crystal & symmetry & system & method & remark & result \\
\hline
hafnium(IV) oxide & Pca21 & point defect W_{Hf}, spin state with total moment 0 μB for defect charge -4 and 1 μB for defect charge -5 & HISS & one charge is never the lowest (negative U); an unsure charge correction & configuration coordinate displacement ΔQ for the -4/-5 transition 3.17 amu^½ Å; maximum atomic displacement between charge states -4 and -5 0.18 angstrom \\
alpha-Al2O3 & R-3c & F on O's site next to a vacancy of O, net spin 1 μB at charge +2 and 0 μB at charge +1 & hybrid DFT (HSE06) & the pair isn't bound at some charges & configuration coordinate displacement ΔQ for the +2/+1 transition 1.97 amu^½ Å; maximum atomic displacement between charge states +2 and +1 0.22 angstrom \\